Calculated properties

r2SCAN+rVV10//rev-vdW-DF2 predicts that the reaction AlH(CH3)2* → AlH(CH3)* + CH3* on Al-terminated RuAl(100) precovered with 2.5 acac per nm² (1.61 nm² cell, acac: acetylacetonate) (remark: this method puts whole depositions too far uphill) has a reaction energy at infinite separation of the adsorbed species of -0.66 eV.
HSE06 predicts that interstitial H near the interface of pseudomorphic Al0.25Ga0.75As on GaAs(001) (5.7 Å into the GaAs from interface 1, bonded to 1 As + 1 Ga at charge +1, bonded to 1 Ga at charge -1) (remark: one site in one model; a metastable level; its depth differs with its charge; this method missed its lab check; includes rebonding) has a configuration coordinate displacement ΔQ for the 0/-1 transition of 10.7 amu^½ Å.
RPBE on r2SCAN geometries predicts that amorphous Ni60Nb40 with one Nb atom replaced by Au (mean over sites) (remark: not checked against measurements; a learned potential made the glass; only 2 sites gave a value; sites were chosen for an easy hop of the host's atom) has a defect-pair binding energy with a neighbouring V_Nb (positive: attractive, negative: repulsive) of -0.05 eV and an Em into a neighbouring V_Nb of 0.86 eV.
HSE06 on r2SCAN geometries gives an O atom (bonded to 1 Ga and 2 Zn; to 1 Ga and 3 Zn without the defect; 3.87 Å from the defect) at interstitial H (charge -1; as a hydroxyl; nearest metals Zn at 2.3 Å, Zn at 2.5 Å, Zn at 2.8 Å, Zn at 3.0 Å and Zn at 3.4 Å) in amorphous oxide of Ga and Zn in the atomic ratio 1:5 (remark: such values missed their lab check; a learned potential made the glass; metals trap two of the electrons, and in HSE06 such forms are almost never as stable as charge +1; includes a lasting rearrangement of the glass) a ¹⁷O quadrupole coupling constant (C_Q) of 5.03 MHz.
G0W0@ωB97X-D3(BJ)//ωB97X-D3(BJ) gives gaseous Co(C2H4) (name: (ethylene)cobalt) (remark: not checked against measurements; a ground state's spin is unsure; spin-contaminated) a binding energy of occupied level 7, counted from the highest, with levels of like energy grouped of 9.3 eV, a binding energy of occupied level 8, counted from the highest, with levels of like energy grouped of 9.9 eV, a binding energy of occupied level 9, counted from the highest, with levels of like energy grouped of 11.1 eV, a binding energy of occupied level 10, counted from the highest, with levels of like energy grouped of 11.5 eV, a binding energy of occupied level 11, counted from the highest, with levels of like energy grouped of 13.1 eV and a binding energy of occupied level 12, counted from the highest, with levels of like energy grouped of 13.2 eV.
r2SCAN predicts that Cd replacing Al at the Σ7 (321)[-111] symmetrical tilt grain boundary in face-centred cubic Al (one Cd atom per 0.30 nm² of boundary, pulled along its normal at 0 K with the lateral lattice held, 52-site bicrystal 4.9 Å across at its narrowest with boundaries 14 Å apart, strain counted from the clean bicrystal's length, tension positive) has a normal component of stress at 0% extension of -1.4 GPa, a normal component of stress at 3% extension of 2.2 GPa, a normal component of stress at 6% extension of 4.6 GPa, a normal component of stress at 9% extension of 6.0 GPa, a normal component of stress at 12% extension of 6.9 GPa and a normal component of stress at 12.75% extension of 6.3 GPa.
r2SCAN gives P21/c ZrO2 with 3.12% of the cations replaced by Be, charge-balanced by O vacancies at 1.56% site concentration (clamped to the polar phase's (001) plane at 0% biaxial strain, in its own lowest orientation, one quasi-random Zr31BeO63 cell) (remark: not checked against measurements) a relative energy with respect to the ferroelectric Pca2_1 film of -51.0 meV per formula unit.
HSE06 on r2SCAN+rVV10 geometries gives antipolar orthorhombic (Pbca) Hf0.5Zr0.5O2 doped with 12.5 cat.% Ce (clamped to the polar phase's (001) plane at 0% biaxial strain, in its own lowest orientation, one quasi-random Hf14Zr14Ce4O64 cell) (remark: not checked against measurements) a relative energy with respect to the ferroelectric Pca2_1 film of 0.8 meV per formula unit.
r2SCAN gives H diffusion along the coincidence interface of Cu(111) with Ta-terminated trigonal Ta2N(0001) (matched at 13:9 surface cells, rotated by 13.9°, Ta2N strained by -1.2% and -1.2%) (remark: this method missed its lab check; an idealized interface) a ΔE_sub of H relative to the most stable H state there of 0.43 eV and an energy penalty for interstitial occupancy by H relative to its most stable state there of 0.00 eV.
r2SCAN+rVV10 + harmonic transition-state theory on rescaled r2SCAN geometries and vibrations gives diffusion of interstitial oxygen in Nb2N in P-31m (in the fastest direction, within the (001) plane, under 1 bar of O2, as if the solution stayed dilute and no compound formed) (remark: not checked against measurements; beyond the dilute limit, so only a formal value) a log10 permeability in atoms/(m·s) at 100 °C of 31.7, a log10 permeability in atoms/(m·s) at 400 °C of 25.4 and a log10 permeability in atoms/(m·s) at 800 °C of 22.5.
ωB97M-V without VV10//ωB97X-D3(BJ) gives gaseous Mn(iPr-amd)2 (name: bis(N,N'-diisopropylacetamidinato)manganese) (remark: not checked against measurements) a mean static electronic polarisability of 38.5 Å^3.
HSE06 gives a missing Si atom close to the Al2O3/Si(001) heterointerface (1.8 Å into the Si from interface 2, the lower (001) face of Si against Al2O3, at a site bonded to 4 Si) (remark: one site in one model; a metastable level; includes a wider rearrangement of the stack; not converged with the cell's size; this method missed its lab check; includes rebonding) a vertical trap level ET − EV(Si) for charge +2 → +1 of 1.53 eV, a reorganization energy in the final charge state, q = +2 → +1 of 1.08 eV, a vertical trap level ET − EV(Si) for charge +1 → +2 of 0.03 eV, a reorganization energy in the final charge state, q = +1 → +2 of 0.43 eV and a configuration coordinate displacement ΔQ for the +2/+1 transition of 14.3 amu^½ Å.